Simulation summary

Task: estimate the r2SCAN on HSE06 geometries result for Ca on Al's site next to Y on Al's site in wurtzite AlN in P63mc (charge +1, spin 1, about Cs symmetry, nucleus: Al with 4 N at 1.85 to 1.95 Å, 1.95 Å from the atom with the most spin, mean of 2 alike) (remark: the isotropic part lacks core polarization).
Answer: ²⁷Al isotropic hyperfine coupling constant -10.4 MHz and ²⁷Al dipolar hyperfine coupling b (A∥ = a_iso + 2b) 0.34 MHz